DFT results

Calculations on grain-boundary Al in bcc Mo, S3 (112)[1-10] symmetric tilt boundary (Mo-site substitution at the site of greatest compression, GB area per solute 0.73 nm²) with DFT-r2SCAN (remark: this method missed its lab check) yield a segregation energy relative to a substitutional site in bulk Mo (negative = favorable segregation) of 0.12 eV.